H_i near the m-HfO2(001)/a-SiO2 interface, depth of 0.5 Å in amorphous SiO2 from interface 1, 1 O neighbor(s) in charge state +1, 2 Hf neighbor(s) in charge state -1 by HISS (remark: one site in one model; a metastable level in HSE06; the H stays a proton, with its electrons on the stack's own atoms; the same calculation in HSE06 missed its lab check) => CTL (+1/0) relative to the m-HfO2 VBM 6.11 eV